Simulation summary

DFT-r2SCAN run on Ni3MgB (Pm-3m) finished: D_calc = 6.26 g/cm3, formation energy with respect to competing phases = 74 meV atom⁻¹, energy of cohesion = 4.60 eV atom⁻¹, DOS(EF) = 0.63 per eV per atom
DFT-r2SCAN run on Al5MgO8 (F-43m) finished: D_calc = 3.55 g/cm3, formation energy with respect to competing phases = 203 meV atom⁻¹, energy of cohesion = 6.03 eV atom⁻¹, DOS(EF) = 0.10 per eV per atom
DFT-r2SCAN run on TiZnGd2O6 (P2_1/c) finished: D_calc = 7.46 g/cm3, formation energy with respect to competing phases = 18 meV atom⁻¹, energy of cohesion = 6.35 eV atom⁻¹
r2SCAN+rVV10 run on ZnZr (Pm-3m) finished: D_calc = 7.16 g/cm3, formation energy with respect to competing phases = -29 meV atom⁻¹, energy of cohesion = 4.16 eV atom⁻¹, DOS(EF) = 0.15 per eV per atom
DFT-r2SCAN run on In5Gd3O12 (Ia-3d) finished: D_calc = 7.33 g/cm3, formation energy with respect to competing phases = 82 meV atom⁻¹, energy of cohesion = 5.38 eV atom⁻¹
DFT-r2SCAN run on SiSe (Pmna) finished: D_calc = 3.19 g/cm3, formation energy with respect to competing phases = 62 meV atom⁻¹, energy of cohesion = 3.93 eV atom⁻¹
rev-vdW-DF2 run on Ir2B (P63/mmc) finished: D_calc = 18.35 g/cm3, formation energy with respect to competing phases = 30 meV atom⁻¹, DOS(EF) = 0.63 per eV per atom
DFT-r2SCAN run on BeSiP2 (I-42d) finished: D_calc = 2.46 g/cm3, formation energy with respect to competing phases = -153 meV atom⁻¹, energy of cohesion = 4.27 eV atom⁻¹
DFT-r2SCAN run on Nb2Bi4O11 (P-1) finished: D_calc = 8.02 g/cm3, formation energy with respect to competing phases = -2 meV atom⁻¹, energy of cohesion = 5.14 eV atom⁻¹
DFT-r2SCAN run on Rh6BaSi4 (P-6m2) finished: D_calc = 8.67 g/cm3, formation energy with respect to competing phases = 34 meV atom⁻¹, energy of cohesion = 5.67 eV atom⁻¹, DOS(EF) = 0.32 per eV per atom
DFT-r2SCAN run on Fe3Sr4O10 (I4/mmm) finished: D_calc = 5.53 g/cm3, formation energy with respect to competing phases = -3 meV atom⁻¹, energy of cohesion = 5.30 eV atom⁻¹, DOS(EF) = 0.11 per eV per atom
DFT-r2SCAN run on Cu5GeP (P4/mmm) finished: D_calc = 7.77 g/cm3, formation energy with respect to competing phases = 34 meV atom⁻¹, energy of cohesion = 3.84 eV atom⁻¹, DOS(EF) = 0.26 per eV per atom